First-principles data

We ran DFT (PBE) on a neutral Se-on-S antisite in a sheet of HfSSe (36-atom cell) and found that its electron affinity (EA) is 5.12 eV.
In the lab, Cu2O (cuprite, Pn-3m) shows an electron affinity of 3.3 eV (approximate). We ran HSE03 on cuprite Cu$_2$O (111) (7.5 Å slab) and found that its electron affinity (EA) is 4.01 eV.
We ran r2SCAN meta-GGA on the (010) surface of LiCoF4 in P21/c (4.8 Å film) (remark: not the ground state) and found that its electron affinity (EA) is 7.08 eV.
We ran LAK on Al$_2$AsP (11$\bar{2}$0) in P3m1 (9.9 Å slab) and found that its electron affinity (EA) is 3.63 eV.
We ran DFT (PBEsol) on Cu$_2$NCl (100) in C2 (9.5 Å slab) and found that its electron affinity (EA) is 5.63 eV.
When a sheet of WMoTe2S2 is calculated with DFT (PBE), the electron affinity (EA) is 3.67 eV.
When LaYO$_3$ (11$\bar{2}$0) in P3m1 (3.8 Å slab) is calculated with DFT (PBEsol), the electron affinity (EA) is 1.51 eV.
When a nanosheet of SiSSe in P3m1 (1-layer) is calculated with PBE+D3(BJ) (remark: doubtful), the electron affinity (EA) is 4.93 eV.
When 2H-SiGe (10$\bar{1}$0) (H-capped slab of thickness 10.2 Å) is calculated with DFT-LDA, the electron affinity (EA) is 3.64 eV.
When the (110) surface of GaAs (F-43m) is measured, the electron affinity is 4.07 eV (single crystal, (110) face, photoelectric threshold minus gap). When cubic GaAs (110) (22.0 Å slab) is calculated with DFT (PBEsol), the electron affinity (EA) is 4.17 eV.
When the (11-20) surface of CuPt-ordered InAlP2 in R3m (6.0 Å film) is calculated with DFT (PBEsol), the electron affinity (EA) is 4.92 eV.
We ran DFT (PBEsol) on PbCdSeTe (11$\bar{2}$0) in R3m (8.5 Å slab) and found that its electron affinity (EA) is 3.97 eV.
We ran DFT-LDA on Pb$_4$SnSe$_5$ (11$\bar{2}$0) in R$\bar{3}$m (4.4 Å slab) and found that its electron affinity (EA) is 3.71 eV.
When CuPt-ordered GaAlAs$_2$ (11$\bar{2}$0) in R3m (10.1 Å slab) is calculated with PBE+D3(BJ), the electron affinity (EA) is 4.16 eV.
We ran DFT (PBEsol) on the (11-20) surface of Cd2MgSeTe2 in P3m1 (4.5 Å film) and found that its electron affinity (EA) is 3.42 eV.
We ran DFT (PBEsol) on In$_3$N$_2$As (100) in Imm2 (5.6 Å slab) and found that its electron affinity (EA) is 4.45 eV.
When CsICl$_2$ (11$\bar{2}$0) in R$\bar{3}$m (6.0 Å slab) is calculated with PBE+D3, the electron affinity (EA) is 3.64 eV.
We ran r2SCAN meta-GGA on the (001) surface of AgO4I in I41/a (5.8 Å film) and found that its electron affinity (EA) is 6.30 eV.
We ran revPBE on In$_2$GaP$_2$As (010) in Imm2 (8.2 Å slab) and found that its electron affinity (EA) is 3.84 eV.
When a thin film exposing the (110) face of InAs (roughly 13 Å in thickness, outermost As sites occupied by P) is calculated with DFT (PBE), the electron affinity (EA) is 4.49 eV.
We ran DFT (PBEsol) on TiSiO$_4$ (100) in Cmmm (12.6 Å slab) and found that its electron affinity (EA) is 6.28 eV.
We ran r2SCAN meta-GGA on BiSbSe$_3$ (100) in Pnma (17.4 Å slab) and found that its electron affinity (EA) is 4.35 eV.
When GaAlNAs (11$\bar{2}$0) in P3m1 (3.6 Å slab) is calculated with DFT (PBE), the electron affinity (EA) is 3.30 eV.
We ran DFT (PBEsol) on In$_3$P$_2$Sb (100) in I$\bar{4}$m2 (10.8 Å slab) and found that its electron affinity (EA) is 4.13 eV.
We ran LAK on Ag$_2$Se (100) in Cmcm (9.0 Å slab) and found that its electron affinity (EA) is 4.49 eV.
When a nanosheet of Ti$_2$N$_2$FBr is calculated with DFT (PBEsol) (remark: doubtful), the electron affinity (EA) is 5.86 eV.
We ran HSE06@PBE on a 2D form of BiSb₃SeSTe₄ and found that its electron affinity (EA) is 4.06 eV.
When a nanosheet of WSeS in C2/m (1-layer) is calculated with PBE0@PBE, the electron affinity (EA) is 2.92 eV.
We ran revTPSS on In$_3$AlAs$_4$ (010) in Cm (8.4 Å slab) and found that its electron affinity (EA) is 3.93 eV.
We ran rVV10 on a sheet of SnGeSe2 in Pmc21 (3 layers) (remark: doubtful) and found that its electron affinity (EA) is 4.47 eV.
We ran DFT (PBEsol) on LaSi$_2$NbO$_8$ (100) in I$\bar{4}$m2 (10.3 Å slab) and found that its electron affinity (EA) is 4.45 eV.
We ran TPSS on the (010) surface of In3PAsSb in Imm2 (6.6 Å film) and found that its electron affinity (EA) is 4.43 eV.